DFT results

When Ba2Y2LiAg3 (I4mm) is calculated with hybrid DFT (HSE06), the volume is 29.6 Å³ per atom.
We ran DFT (PBEsol) on RbLaTl2I6 (R3) and found that its volume is 47.9 Å³ per atom.
We ran BLYP on ordered ZnS0.5Se0.5 (I-42d) and found that its volume is 22.7 Å³ per atom.
When SiN2 (Pa-3) (+1% uniaxial strain along [110]) is calculated with GFN1-xTB (tight binding), the volume is 7.8 Å³ per atom.
We ran HISS on InGa5N5Sb (P3m1) and found that its volume is 14.6 Å³ per atom.
When CuHg2BS4 (I-4) is calculated with DFT (LDA), the volume is 18.2 Å³ per atom.
When Fr2Rb6Te3Se (Fmm2) is calculated with PET-MAD-S 1.6 (machine-learned potential), the volume is 51.8 Å³ per atom.
When ordered BaSn0.5Ge0.5 (C2) is calculated with PET-OMat-S (machine-learned potential), the volume is 37.6 Å³ per atom.
We ran DFT (PBEsol) on Al2In2N2PAs (Pmm2) (+2% biaxial strain in the (100) plane) and found that its volume is 18.0 Å³ per atom.
We ran hybrid DFT (HSE06) on MgIn2SnAs4 (I-42m) and found that its volume is 28.1 Å³ per atom.
We ran vdW-DF-cx on AgAlSeS (I212121) and found that its volume is 22.9 Å³ per atom.
We ran PET-OMAD-S (machine-learned potential) on Mg2YZn4 (I4/mmm) and found that its volume is 17.8 Å³ per atom.